Compound & System & Theory & Remark & Result \\
\hline
α-cristobalite SiO$_2$(101) at a single-silanol coverage of 4.9 groups/nm² & etch step (*CH2)SiF2(CH3) + H2O(g) → *CH3 + SiF2(CH3)(OH)(g) (H2O breaking the last Si-C back bond), computational cell spanning 1.63 nm² in the surface plane & HSE06-D3(BJ)//r2SCAN+rVV10 & - & calculated thin-slab bandgap (before the etch step, surface states included) 7.41 eV; highest occupied level of the slab relative to the vacuum level before reaction -8.80 eV; position of the slab's lowest empty level prior to reaction, with the vacuum level set to zero -1.39 eV; calculated band gap of the thin slab at the transition state, including surface states 5.68 eV; calculated post-step slab gap (thin slab, incl. surface states, free of gaseous products) 7.48 eV; vacuum-referenced energy of the slab's highest occupied state after reaction and desorption of any volatile product -8.80 eV \\
silicon (100) surface in the 2×1 reconstruction with one hydrogen atom at each end of every dimer & etch step (*Si)SiH3 → *SiH + SiH2(g) (SiH2 leaving; once the site has reacted with 2 H2), computational cell spanning 1.18 nm² in the surface plane & HSE06-D3(BJ)//r2SCAN+rVV10 & its k-points omit Γ, so the gap may be too wide & calculated thin-slab bandgap (before the etch step, surface states included) 2.25 eV; highest occupied level of the slab relative to the vacuum level before reaction -5.55 eV; position of the slab's lowest empty level prior to reaction, with the vacuum level set to zero -3.30 eV \\
amorphous Si3N4 with 4.3 NH2 and 4.3 NH per nm² & etch step (*N)3Si(NH2) + HF(g) → (*N)2SiF(NH2) + *NH (HF breaking the Si-N back bond), at the Si that starts bonded to N at 1.73, N at 1.73, N at 1.79 and N at 1.79 Å, whose 1.79 Å bond breaks, 1.16 nm² cell & HSE06-D3(BJ)//r2SCAN+rVV10 & its edge-sharing tetrahedra may be unusually reactive; one patch of a glass that a learned potential made; one site of one small amorphous model; the surface is metastable, as it has a lower form & calculated HOMO–LUMO gap of the thin slab with the reaction products adsorbed, including surface states 4.30 eV \\